Simulation summary

| crystal | space group | case | theory | specific surface energy [J/m2] |
|---|---|---|---|---|
| (NO)(BF4) | Pnma | (210) surface | r²SCAN+rVV10 | 0.20 |